Calculated properties

At the r2SCAN+rVV10 level, a polar o-phase (Pca21) Hf₀.₅Zr₀.₅O₂ (100) film with 6 layers of metal ions and vacuum on both sides (clean slab, biaxial strain of +3%, polar axis along c, alternating Hf/Zr layers) (remark: the same calculation in HSE06 missed its lab check; it may have no barrier to the lower form; only metastable; the k-mesh can miss a band edge) shows an E_vac − E_VBM(bulk) at the positive polar surface of 8.15 eV and an ionization energy (IE) from the bulk VBM at the face with negative polarization charge of 7.66 eV.
According to r2SCAN+rVV10, a polar o-phase (Pca21) ZrO₂ (010) film with 8 layers of metal ions and vacuum on both sides (polar c axis, 2 O replaced with F (2 F per O) on each face of a 27 Å² surface cell) (remark: not checked against measurements; the k-mesh can miss a band edge) has an ionisation potential averaged over the two faces of 7.83 eV, a χ (mean of both faces) of 3.52 eV and a computed energy gap (counting any surface states) of 4.31 eV.
According to r2SCAN+rVV10, polar o-HfO₂ (110) (bulk Pmn2_1, free-standing slab, 5 cation layers) (hkl in the 3.4 × 5.1 × 3.8 Å cell setting, NH-for-O substitution at 2 per 47 Å² on each face) (remark: not checked against measurements; sensitive to the arrangement of H; the k-mesh can miss a band edge) has an ionisation potential averaged over the two faces of 5.75 eV, a χ (mean of both faces) of 1.88 eV and a computed energy gap (counting any surface states) of 3.86 eV.